DFT results

ScAlGaN₃ (scandium aluminum gallium nitride) (space group P3m1, no. 156); PET-OMat-S+D3(BJ) (machine-learned potential); minimum optical phonon frequency ω_min at the Γ point (imaginary modes negative) 135.9 cm^-1
WSiN₂ (space group P3m1, no. 156); r2SCAN; ρ 9.592 g/cm^3; ⟨d_NN⟩ 1.816 Å; unit-cell parameter a 2.877 Å; unit cell dimension c 5.793 Å; average distance from the Si site to its 4 nearest neighbors 1.741 Å